DFT results

At the MS2 level, Ca2Cu3Sn (R-3m) shows a calculated bandgap energy of 0.0 eV. At the N12 level, CuAlI4 (I-4) (remark: doubtful: it relaxed to a cell whose proportions differ from the given one's by over 8%) shows a formation energy of -0.5 eV per atom. According to r²SCAN, BaLaCuO4 (I4mm) (ε_biax = +2% in the (001) plane) has a min. optical phonon freq. at Γ (imag. as negative) of 88.46 cm-1. At the PET-OMat-S (machine-learned potential) level, MgZn4S4Se (Imm2) shows a formation energy of -0.9 eV per atom. According to GGA-PBEsol, γ-SrRh2As2 has a formation energy of -0.8 eV per atom. According to TASK, CsKPdO2 (C2/m) (constrained to the KRbPdO2 lattice) has a calculated bandgap energy of 1.7 eV. At the r²SCAN level, wurtzite silicon carbide (strained +3% in shear between [1-100] and [11-20]) shows a strain energy E_s of 6.194 meV atom⁻¹ and a tangential stress of 6.398 GPa. According to r²SCAN, MgCd2Zn3Se6 (P3m1) has a volume of 25 Å³ per atom. At the r2SCAN+rVV10 level, SrMn2Sb2 (I4/mmm) (pressurized to 0.5 GPa) shows a volume of 26 Å³ per atom. According to HSE, AlBP2 (P3m1) (pressurized to 3 GPa) has a calculated bandgap energy of 1.2 eV. At the r²SCAN level, A15 Nb3Au ((111)-plane biaxial strain: +3%, cell clamped out of plane) shows an avg. NN distance r_NN of 2.737 angstrom, a minimum first-shell coordination distance d_min of Nb of 2.661 angstrom and a longest Nb bond length in the first coordination shell of 3.328 angstrom. At the r2SCAN+rVV10 level, ScMnFeCo3 (R3m) shows a formation energy of -0.3 eV per atom. At the GFN1-xTB (tight binding) level, Al3GaP2AsSb (Pmm2) shows an arithmetic mean of the Voigt and Reuss shear moduli of 30.22 GPa, a polycrystalline Young's modulus (Hill) of 79.19 GPa, a frequency of the highest optical mode at Γ in the computed cell of 402.1 cm-1, an energy of mixing ΔE_mix (reference states: Ga4P2AsSb and Al4P2AsSb, both in space group Pmm2) of -27.30 meV atom⁻¹, a ν (Hill average) of 0.310 and a Vickers hardness H_V from an empirical formula of 4.564 GPa. According to r²SCAN, Ba5P4 (Cmce) (ε_biax = -1.5% in the (001) plane) has a static dielectric constant κ of 22. At the HSE level, RbCsI2S6 (Pm) shows an average distance from the S site to its first coordination shell of 2.296 angstrom. At the PET-OMat-S (machine-learned potential) level, Mg2SiGeSb4 (I-4) shows a volume of 32 Å³ per atom. According to GGA-PBEsol, KNa2TlBr3Cl (Pm) has a speed of sound (shear waves, polycrystal) of 1.547 km s⁻¹ and an elastic Debye temperature θ_D of 166.5 K. According to LDA, BiSO (I4/mmm) has a volume of 18 Å³ per atom. According to rVV10, zinc tin phosphide (ZnSnP2) (P-4m2) ((001)-plane biaxial strain: +1.6%, cell clamped out of plane) has a calculated E_g^dir of 0.376 eV. In experiments on unstrained ZnSnP2 (chalcopyrite, I-42d), the band gap is 1.45 eV. According to TASK, SnSi5 (I-4m2) (uniaxially strained by +1.5% along [001]) has a calculated bandgap energy of 0.8 eV. According to r²SCAN, BaMgAsBr (P4/nmm) (ε_biax = +2% in the (110) plane) has a lattice strain Δd/d_0 of the (110) planes of -0.975 %. At the PET-OMAD-S (machine-learned potential) level, Zr2InAlC (P4/mmm) shows a volume of 17 Å³ per atom. At the PET-OMat-S (machine-learned potential) level, Pb2Si3Ge5 (R3m) shows a min. optical phonon freq. at Γ (imag. as negative) of 15.86 cm-1. At the HSE level, Ti2HgBr4 (C2/m) shows a calculated bandgap energy of 0.7 eV. According to r²SCAN, monoclinic aluminum niobate (C2/m) (ε_biax = -2% in the (001) plane) has a volume of 11 Å³ per atom. According to PET-OMAD-S (machine-learned potential), In2AlBi3 (Cm) (on the lattice of In2AlSb3) has a min. optical phonon freq. at Γ (imag. as negative) of 26.93 cm-1. According to SevenNet-0 (machine-learned potential), Ge4S5O3 (P1) has a formation energy of -0.7 eV per atom. At the r²SCAN level, scandium oxysulfide (Sc2O2S) (P-3m1) shows a harmonic mean of the directional hole effective masses of 0.739 m_e. At the vdW-DF level, Zn5SnSi (P4/mmm) shows a formation energy of 0.2 eV per atom. According to HSE06+D3(BJ), InGaSTe (P-3m1) ((0001)-plane biaxial strain: -1.5%, cell clamped out of plane) has a calculated bandgap energy of 0.4 eV. At the LDA (VWN) level, PtPdNi2 (Cmmm) shows a density of electronic states g(E) within roughly 0.4 eV on either side of the Fermi level of 1.599 states/eV per atom, a spin polarization ratio near the Fermi energy of -42.62 % and a maximum local spin moment of 0.746 μ_B. At the r²SCAN level, YbMg2Sb2 (P-3m1) shows a min. optical phonon freq. at Γ (imag. as negative) of 83.73 cm-1.